Formula; Case; Functional; Remark; Interlayer distance, lower Ir to upper TiSi [Å]; Shortest cross-interface Ir-Si distance, bottom Ir to top TiSi [Å]; Shortest cross-interface Ir-Ti distance, bottom Ir to top TiSi [Å]
fcc Ir(111)/FeB-type TiSi(010) interface; listed from the bottom up, matched at 15:3 surface cells, strained by up to 1.3%, each crystal's close-packed rows turned from the last one's by 8°; r2SCAN; an idealized interface; 2.06; 2.31; 2.35